Calculated properties

Ni diffusion along the Σ5 (210)[001] symmetric tilt grain boundary in fcc Cu
functional: DFT-PBEsol
remark: the same calculation in r2SCAN missed its lab check
energy of the segregated solute minus that at its most stable site in bulk Cu: 0.01 eV